compound	symmetry	case	method	remark	result
monoclinic Mg-Ag-Sn compound MgAg8Sn2(1 1 0) slab	C2/m	3.9 Å thick layer	DFT-PBEsol	-	surface energy γ 1.01 J/m^2
Mg2SiO4	P-3m1	Mo substituting for Si, 1 in 6	DFT (r2SCAN)	-	a-axis length 5.944 angstrom; lattice constant c 4.861 angstrom; average distance from the impurity site to the 4 nearest atoms 1.920 angstrom; relative change in volume per atom 1.923 %
tetragonal Co-Pt compound Co3Pt5	P4/mmm	-	DFT (r2SCAN)	-	density of states within about 0.2 eV of the Fermi energy 0.745 states/eV per atom; spin polarisation of the electronic states near the Fermi level -56.64 %; largest single-site spin moment (m_max) 2.190 Bohr magnetons
Sr3Ca4Zn	P4/mmm	(110) surface, 5.5 Å film	hybrid DFT (HSE06)	doubtful: it includes the strain energy of another functional's geometry	surface energy γ 0.40 J/m^2
tetragonal U-Pd-Sn compound U2Pd2Sn(1 0 0) slab	P4/mbm	11.2 Å thick layer	DFT-PBEsol	-	density of states within about 0.2 eV of the Fermi energy 2.856 states/eV per atom; spin polarisation of the electronic states near the Fermi level 75.25 %; largest single-site spin moment (m_max) 2.615 Bohr magnetons
YNiAl2	Cmmm	(100) surface, 6.2 Å film	DFT-PBEsol	-	density of states within about 0.2 eV of the Fermi energy 0.810 states/eV per atom
rhombohedral barium bismuth oxide (BaBi2O4)	R-3m	two-dimensional structure, N = 3 layers	HSE06+D3	-	electron affinity χ 1.68 eV
β-CuCNS	P6_3mc	Ga atom occupying a Cu lattice site, sublattice concentration 1/8	hybrid DFT (HSE06)	doubtful: it includes the strain energy of another functional's geometry	substitutional energy 1.11 eV
tetragonal manganese aluminum silicide (Mn2AlSi)	I4/mmm	-	SOGGA	doubtful: it includes the strain energy of another functional's geometry	E_form -0.35 eV atom⁻¹
cubic scandium nickel boride (Sc2Ni6B)	Fm-3m	(1 1 1) face, 4.3 Å thick layer	hybrid DFT (HSE06)	-	E_vac − EF 4.14 eV
Ni2CuAl3	P4/mmm	(110) surface, 8.2 Å film	DFT-PBEsol	-	theoretical band gap 0.00 eV
tetragonal Pt-Au-Zn compound PtAu2Zn	P4/mmm	neutral antisite Zn on the Pt sublattice, periodic cell with 32 atoms	DFT (r2SCAN)	-	density of states within about 0.4 eV of the Fermi energy 0.230 states/eV per atom
monoclinic Ca-Cu-In compound CaCu4In8	C2/m	neutral In vacancy defect (site 2 of 4), 26-site supercell, all Δμ = 0 relative to the elemental phases	DFT-PBEsol	-	formation energy E_f 0.36 eV
Mg2Sc2Cu	I4/mmm	-	DFT (r2SCAN)	doubtful: the average over energy may be far from the value at the Fermi level itself, and can even change the other way	density of states within about 0.4 eV of the Fermi energy 0.759 states/eV per atom
Y3Ir7B2	C2/m	-	DFT (r2SCAN)	-	a-axis length 9.329 angstrom; unit-cell edge length b 5.386 angstrom; lattice constant c 8.114 angstrom
tetragonal zinc nickel selenide (ZnNi2Se4)	I4_1/amd	-	DFT (LDA)	-	density of states within about 0.4 eV of the Fermi energy 0.623 states/eV per atom